DFT-r2SCAN run on Sc₄AgGaAl₂ in R3̄m finished: ω_p = 3.10 eV, v_F,rms = 3.18 ×10⁵ m/s, bulk resistivity × electron mean free path = 18.7 ×10⁻¹⁶ Ω m², ħω_p,min = 3.09 eV, largest intraband plasma frequency = 3.12 eV, ρ × λ (best axis) = 18.6 ×10⁻¹⁶ Ω m²
DFT-r2SCAN run on PdPt₅Zn₆ in P2/m finished: EFG tensor eigenvalue V_zz for Pd = 7.20 ×10²¹ V/m², electric field gradient asymmetry η at the palladium nucleus = 0.08, abs(C_Q) for Pd = 115 MHz, maximum palladium nuclear quadrupole resonance (NQR) frequency = 34.4 MHz